r2SCAN+rVV10 run on C11H10N2O5 (P-1) finished: energy of formation = -0.24 eV/atom
r2SCAN run on In5Bi (No. 65) finished: permittivity at 633 nm (ε1) = -32, permittivity at 633 nm (ε2) = 24